Formula  Symmetry  Case  Functional  Result
W2P3  C2/m  on the lattice of W2As3  r2SCAN  calculated band gap Eg 0.0 eV
CaCrBr6  R-3  -  r2SCAN  compression modulus 25 GPa
Zn5HgSe6  P1  -  PBEsol  energy at which optical absorption first reaches 10 per micrometre 2.120 eV; reflectance R at λ = 589 nm 37.14 %; refractive index n (λ = 589 nm) 4.069; Im(ñ) at 589 nm 0.446; refractive index n (λ = 193 nm) 1.557; Im(ñ) at 193 nm 2.251
HfZr3Se6Te2  P3m1  at p = 3 GPa  LDA  average DOS within approximately ±0.4 eV of the Fermi level 0.243 states/eV per atom